Calculated properties

ordered Mg0.5Cd0.5Se0.5S0.5 (Pca21); r2SCAN; modulus of rigidity (G) 18 GPa; Young's modulus E 47 GPa